[HSE06] hexagonal GaN, Al–Fe complex (AlGa–FeGa), charge 0, spin 5/2, about C1 symmetry, nucleus: Ga with 4 N at 1.94 to 1.96 Å, 3.17 Å from the atom with the most spin (remark: the isotropic part lacks core polarization): isotropic hyperfine parameter a(⁶⁹Ga) = 6.12 MHz, Ga-69 dipolar hyperfine constant A_dip (A∥ = A_iso + 2A_dip) = 0.94 MHz
[PBEsol on HSE06 geometries] zinc-blende GaAs [F-43m, no. 216], Ga–Ga complex (GaAs–GaAs), charge -1, spin 1/2, about C1 symmetry, nucleus: Ga with 4 As at 2.44 to 2.46 Å, 6.13 Å from the atom with the most spin (remark: sensitive to the k-mesh; the isotropic part lacks core polarization): isotropic hyperfine parameter a(⁶⁹Ga) = 57.0 MHz, Ga-69 dipolar hyperfine constant A_dip (A∥ = A_iso + 2A_dip) = 9.75 MHz
[PBEsol on HSE06 geometries] β-Ga2O3 [C2/m, no. 12], Br-on-O substitution (BrO), charge +2, spin 1/2, on the O site with 3 Ga at a mean 1.91 Å, about C1 symmetry, nucleus: Ga with 5 O at 1.90 to 2.05 Å and 1 Br at 2.64 Å, 4.91 Å from the atom with the most spin (remark: this charge is never the stable one; the isotropic part lacks core polarization): isotropic hyperfine parameter a(⁶⁹Ga) = -11.8 MHz, Ga-69 dipolar hyperfine constant A_dip (A∥ = A_iso + 2A_dip) = 2.99 MHz
[PBEsol on HSE06 geometries] zinc-blende GaP [F-43m, no. 216], Si–vacancy complex (SiGa–VP), charge -1, spin 1/2, about C1 symmetry, nucleus: Ga with 3 P at 2.40 to 2.55 Å and 1 Ga at 2.69 Å, 3.45 Å from the atom with the most spin (remark: a lower, rearranged state exists; the isotropic part lacks core polarization): isotropic hyperfine parameter a(⁶⁹Ga) = 242 MHz, Ga-69 dipolar hyperfine constant A_dip (A∥ = A_iso + 2A_dip) = 4.89 MHz
[PBEsol on HSE06 geometries] zinc-blende SiGe, Ga–vacancy complex (GaSi–VSi), an ordered alloy, charge 0, spin 1/2, about C1 symmetry, nucleus: Ga with 4 Ge at 2.42 to 2.56 Å, part of the defect, 4.38 Å from the atom with the most spin (remark: rough, as it's sensitive to the k-mesh; the isotropic part lacks core polarization): isotropic hyperfine parameter a(⁶⁹Ga) = -5.99 MHz, Ga-69 dipolar hyperfine constant A_dip (A∥ = A_iso + 2A_dip) = 2.68 MHz